First-principles data

Na₃LiTi₂Se₆ [C2/m] by DFT-r2SCAN → hole mass along the a-axis 0.31 m₀, b-axis hole mass mh,b 0.47 m₀, effective mass of holes along c* 5.9 m₀
ZnPdScO₄ [C2/c] by DFT-r2SCAN → effective mass of holes along c* 1.6 m₀, b-axis hole mass mh,b 6.0 m₀, hole mass along the a-axis 10 m₀
La₃BeAlS₇ [P6₃] by DFT-r2SCAN → m* of holes parallel to the (001) plane 1.8 m₀, hole effective mass along the c axis 0.68 m₀
Mn₂O(PO₄) [P1̄] by r2SCAN+U → hole mass along the a-axis 3.4 m₀
C₁₃H₁₀ClNO₃S [P1̄] by r2SCAN+rVV10 → hole effective mass at 6° from the a axis 7.6 m₀, mh* at 16° from [011̄] 44 m₀
In₂S₅ [Cc] by r2SCAN+rVV10 → hole mass 10° off the ab-plane normal 1.7 m₀, hole effective mass at 10° from the a axis 2.1 m₀, b-axis hole mass mh,b 2.6 m₀
Tl2PtS2 [Pbam] by DFT-r2SCAN → b-axis hole mass mh,b 0.28 m₀, hole effective mass along the c axis 0.76 m₀, hole mass along the a-axis 1.3 m₀
C₄H₉NO₃ [P2₁2₁2₁] by r2SCAN+rVV10 → hole mass along the a-axis 5.0 m₀, b-axis hole mass mh,b 11 m₀
BaAuScSe2S [Cmcm] by DFT-r2SCAN → hole mass along the a-axis 0.30 m₀, hole effective mass along the c axis 1.1 m₀, b-axis hole mass mh,b 1.7 m₀
TiP₂Se₆ [R3] by r2SCAN+rVV10 → m* of holes parallel to the (001) plane 1.2 m₀, hole effective mass along the c axis 5.2 m₀
Li3Sm2DySe6 [C2/m] by DFT-r2SCAN → effective mass of holes along c* 0.34 m₀, b-axis hole mass mh,b 1.9 m₀, hole mass along the a-axis 1.9 m₀
Ga-1212 (Sr₂YCu₂GaO₇) by DFT-r2SCAN → b-axis hole mass mh,b 0.32 m₀, hole effective mass along the c axis 0.49 m₀
KNaSmNbO5 [P4/nmm] by DFT-r2SCAN → m* of holes parallel to the (001) plane 1.1 m₀
KYHg2F8 [Pmmm] by DFT-r2SCAN → b-axis hole mass mh,b 5.7 m₀, hole mass along the a-axis 26 m₀, hole effective mass along the c axis 27 m₀
Rb₂Zn₂O₃ [C2/m] by DFT-r2SCAN → b-axis hole mass mh,b 0.86 m₀, mh* at 23° from [101] 9.8 m₀, mh* at 7° from [101̄] 20 m₀
KNaTl₂O₂ [Cm] by DFT-r2SCAN → hole mass 27° off the ab-plane normal 1.1 m₀, b-axis hole mass mh,b 1.9 m₀, mh* at 5° from [101̄] 2.4 m₀